Computed values

At the PET-OMat-S (machine-learned potential) level, a (10-10)-oriented Sc2ZrN3 surface in No. 164 (11.0 Å film) shows a surface energy of 2.46 J/m2.

According to DFT (r2SCAN), the (010) surface of Rh3Zn2Al in Cmmm (12.6 Å film) has a surface energy of 2.15 J/m2.